Computed values

Q: What does r²SCAN-D4/SMD//B3LYP-D4 give for the aqueous cleavage of the Zn-O bond of Zn(OH)(H2O)2-OIn(OH)2(H2O) (a cluster model of an oxide of In, Ga, Zn or Sn, such as IGZO or ITO) by oxalic acid (plus 3 explicit H2O, etchant conc. 1 M, route beginning with attachment of the incoming group to the metal) (remark: this method missed its lab check; rough, as its top isn't a saddle; the metal has fewer neighbors than in many solids, so may react far more easily than its film; the metal may hold too few waters; ωB97M-V's barriers on metals are below measured ones; forms with a further bridge, which can be much lower, were left out)?
A: The Gibbs energy barrier at 25 °C (largest rise from the reactants or any minimum reached first) is 40.2 kJ/mol and the log10 of the Eyring rate per bond in s⁻¹ (25 °C, 1 mol/L of etchant) is 5.8.